Ti6O7 [C2/m], neutral O vacancy; DFT (r2SCAN); change in net spin moment caused by a single vacancy: 0.00 μ_B
NiPdTe [Pnma], neutral Ni vacancy; DFT (r2SCAN); change in net spin moment caused by a single vacancy: 0.00 μ_B
Fe4MnSi2V [R-3m], neutral Fe vacancy; DFT (r2SCAN); change in net spin moment caused by a single vacancy: -2 μ_B
Ge2MgNiO6 [R3], neutral O vacancy; r2SCAN+U; change in net spin moment caused by a single vacancy: 0.00 μ_B
defect chalcopyrite magnesium gallium selenide, neutral Se vacancy; DFT (r2SCAN); change in net spin moment caused by a single vacancy: 0.00 μ_B
BiCu3S4 [Pmn21], neutral Cu vacancy; DFT (r2SCAN); change in net spin moment caused by a single vacancy: 0.00 μ_B
NiO2Pt [R-3m], neutral O vacancy; DFT (r2SCAN); change in net spin moment caused by a single vacancy: 0.14 μ_B
PrCrThN3 [Imm2], neutral N vacancy; r2SCAN+rVV10 (remark: 4f moments left out); change in net spin moment caused by a single vacancy: 1.5 μ_B
inverse trirutile Cr2O6W [P42/mnm], neutral W vacancy; r2SCAN+U; change in net spin moment caused by a single vacancy: 0.00 μ_B
Zr3AuN [Cmcm], neutral N vacancy; DFT (r2SCAN); change in net spin moment caused by a single vacancy: 0.00 μ_B
GdLiO2 [Pnma], neutral Li vacancy; DFT (r2SCAN); change in net spin moment caused by a single vacancy: 0.22 μ_B
Al2Se4Te [I4/m], neutral Te vacancy; r2SCAN+rVV10 (remark: unsure); change in net spin moment caused by a single vacancy: 0.00 μ_B
CeMoN2 [Pnma], neutral N vacancy; DFT (r2SCAN); change in net spin moment caused by a single vacancy: 0.00 μ_B
B2BaSe6 [Cmce], neutral B vacancy; DFT (r2SCAN); change in net spin moment caused by a single vacancy: 1 μ_B
Ti2Nb2C3 [C2/m], neutral C vacancy; DFT (r2SCAN); change in net spin moment caused by a single vacancy: 0.00 μ_B
B2CaRh2 [Fddd], neutral Ca vacancy; DFT (r2SCAN); change in net spin moment caused by a single vacancy: 0.00 μ_B
Heusler Au2InSc, neutral Au vacancy; DFT (r2SCAN); change in net spin moment caused by a single vacancy: 0.00 μ_B
Ca4N4Si [P21/c], neutral Si vacancy; DFT (r2SCAN); change in net spin moment caused by a single vacancy: 2 μ_B
SrGeTeO6 [P312], neutral O vacancy; DFT (r2SCAN); change in net spin moment caused by a single vacancy: 0.00 μ_B
CaMnO4Sn [Pnma], neutral O vacancy; r2SCAN+U; change in net spin moment caused by a single vacancy: 0.00 μ_B
Y3InN2 [P63/mmc], neutral N vacancy; DFT (r2SCAN); change in net spin moment caused by a single vacancy: 0.00 μ_B
double perovskite Ca2FeO6W [P21/c], neutral O vacancy; r2SCAN+U; change in net spin moment caused by a single vacancy: 0.00 μ_B
Ag2MgSiTe4 [I-4], neutral Ag vacancy; r2SCAN+rVV10; change in net spin moment caused by a single vacancy: 0.00 μ_B
sulvanite-type copper tantalum telluride, neutral Cu vacancy; r2SCAN+rVV10; change in net spin moment caused by a single vacancy: 0.00 μ_B
FePd9Ti2 [P4/mmm], neutral Pd vacancy; DFT (r2SCAN); change in net spin moment caused by a single vacancy: 0.05 μ_B
Cu3Li4Mn3O16Sn2 [Cm], neutral O vacancy; r2SCAN+U; change in net spin moment caused by a single vacancy: 2 μ_B
Ag2BeGeSe4 [I-4], neutral Se vacancy; DFT (r2SCAN); change in net spin moment caused by a single vacancy: 0.00 μ_B
paramontroseite vanadium(IV) oxide [Pnma], neutral O vacancy; DFT (r2SCAN); change in net spin moment caused by a single vacancy: 2 μ_B
Ga3Pd5 [Pbam], neutral Pd vacancy; DFT (r2SCAN); change in net spin moment caused by a single vacancy: 0.00 μ_B
Gd4Al4O11 [Pm], neutral O vacancy; DFT (r2SCAN); change in net spin moment caused by a single vacancy: 0.00 μ_B
CrGaO6Y2 [P21/c], neutral Ga vacancy; DFT (r2SCAN); change in net spin moment caused by a single vacancy: -3 μ_B
MnFeAl12 [Amm2], neutral Mn vacancy; DFT (r2SCAN); change in net spin moment caused by a single vacancy: 0.95 μ_B